First-principles data

Q: What does r2SCAN give for a Ga dangling bond (backed by two As and one O) near the interface of Al2O3 on Ga-terminated GaAs(001) (0.5 Å into the GaAs from interface 2, the lower cation-terminated (001) face of GaAs against Al2O3, total charge 0, reaction: Ga• + HF → Ga-F + H) (remark: one path at one site in one model; the released atom ends up bonded, not free; the top is that of the reactants' approach, before the bond breaks; not checked against measurements)?
A: The ETS relative to neutral DB + HF(g) is 0.12 eV.

Task: estimate the r2SCAN result for threefold-coordinated Si with back bonds to one Ge, one O and one Si near the interface of HfO₂/SiO₂ on Si-strained Si₀.₅Ge₀.₅(001) (0.4 Å into the Si0.5Ge0.5 from interface 4, the lower (001) face of Si0.5Ge0.5 against SiO2, total charge 0, reaction: among the atoms of Si• + HF, a step that breaks Hf-F and forms Si-F) (remark: one path at one site in one model; a more direct path may be much lower; not checked against measurements).
Answer: ETS relative to neutral DB + HF(g) -0.36 eV

Q: What does r2SCAN give for near-interface Si dangling bond (back bonds: 2 Si, 1 O) in Al₂O₃ on Si(001) (0.6 Å into the Si from interface 2, the lower (001) face of Si against Al2O3, total charge 0, reaction: Si• + HF → Si-F + H) (remark: one path at one site in one model; the released atom ends up bonded, not free; an end point may not be fully relaxed; more than one step, with one saddle converged; not checked against measurements)?
A: The ETS relative to neutral DB + HF(g) is 0.82 eV.